DFT results

When As4 B1 Ga3 [R3m] is calculated with r2SCAN, the density is 5.264 g/cm³, the mean distance to the nearest neighbour is 2.307 Å, the lattice constant a is 3.863 Å, the lattice constant c is 38.06 Å and the mean distance from the As site to its first shell of neighbours is 2.365 Å. When Co2Si [Fm-3m] is calculated with PBEsol, the density is 6.873 g/cm³, the mean distance to the nearest neighbour is 2.254 Å, the lattice constant a is 5.205 Å and the mean distance from the Co site to its 4 nearest neighbours is 2.254 Å. As measured, Co2Si (C37, Pnma) has a density of 7.28 g/cm³. We ran r2SCAN on MgHg3Se3Te [P3m1] and found that its density is 6.808 g/cm³, its mean distance to the nearest neighbour is 2.665 Å, its lattice constant a is 4.409 Å, its lattice constant c is 14.35 Å and its mean distance from the Hg site to its 4 nearest neighbours is 2.726 Å. We ran PBEsol on the sodium niobium sulfide NaNbS3 [Amm2] and found that its density is 3.196 g/cm³, its mean distance to the nearest neighbour is 2.415 Å, its lattice constant a is 4.563 Å, its lattice constant b is 6.923 Å, its lattice constant c is 6.976 Å and its mean distance from the Na site to its 11 nearest neighbours is 3.344 Å.